When rhombohedral Ti₃Ir₂C₂ in R3̄m is calculated with r2SCAN, the bulk modulus K is 249 GPa.
We ran r2SCAN on monoclinic MnIrTe₄ in P2/m and found that its E_form is -0.31 eV per atom.
When the (001) surface of Ti11Ge4N18 in C2/m is calculated with r2SCAN, the work function is 5.01 eV.
We ran r2SCAN on tetragonal Li₈MgNi in P4/nmm and found that its volume per atom is 19.1 Å³ per atom.
We ran r2SCAN on orthorhombic Nb₃N₅ in Cmcm and found that its E_form is -1.08 eV per atom.
When the (112) surface of LiMg6InTe8 in Imm2 is calculated with r2SCAN+rVV10, the surface energy is 0.48 J/m2.
We ran HSE06 on tetragonal KSr₂Ti₃ON₅ in P4/nmm and found that its computed bandgap is 1.76 eV.
When monoclinic Ag₄FeIr₃(SO₄)₈ in C2/m is calculated with r2SCAN (remark: the magnetic order is undecided), the maximum on-site magnetic moment is 3.92 μB, the μ0M is 0.10 T and the energy gain of the FM state over the most stable alternative spin configuration is 0.0 meV per magnetic atom.
We ran r2SCAN on Sc2OsGa in Fm-3m and found that its volume per atom is 17.3 Å³ per atom.
When rhombohedral Na₉Li₃BiNb₃O₁₆ in R3m is calculated with r2SCAN, the E_form is -2.22 eV per atom.
When the (001) face of orthorhombic LaNb₃O₉ in P2₁2₁2₁ is calculated with r2SCAN, the surface energy is 0.88 J/m2.
We ran r2SCAN+U on trigonal Fe₄Sb₂O₉ in P321 and found that its E_form is -1.59 eV per atom.
We ran r2SCAN on hexagonal Cs₂Ni₃BC₁₃Te₄ in P6̄ and found that its net magnetic moment μ is 0.00 μB/atom.
When the (0001) face of hexagonal BaPtGa in P6̄m2 is calculated with r2SCAN, the surface energy is 0.74 J/m2.
Experimentally, Ag2O3 (Fdd2) has a formation enthalpy of 33.9 kJ/mol (298 K). We ran HSE06 on Ag2O3 in Fdd2 (no spin) and found that its E_form is 0.28 eV per atom.
When tetragonal Pt₂CuIn in P4/mmm is calculated with r2SCAN, the shear elastic modulus is 68 GPa and the Young's modulus is 182 GPa.